Task: estimate the r2SCAN ΔSCF on r2SCAN+rVV10 geometries result for a surface In atom (bonded to 4 O, and to N of the adsorbate; 1.0 Å below the adsorbate-free surface's top heavy atom) beside intact adsorbed In(NMe2)3 on bare amorphous InGaZnO4 substrate (coverage 0.86 per nm²) (remark: its lab check passed, but had no case like this; one small patch, and a learned potential made the glass; its calibration, in a metal, may not carry over).
Answer: In 3d5/2 core ionization energy (relative to the vacuum level of the surface with no adsorbate, calibrated using one experimental peak) 450.22 eV